Computed values

Task: estimate the r²SCAN+U+V result for Co3O2F4 (space group P2_1/c) (element: Co).
Answer: mean U by linear response in r2SCAN 6.58 eV and mean V to the ligands by linear response in r2SCAN 1.00 eV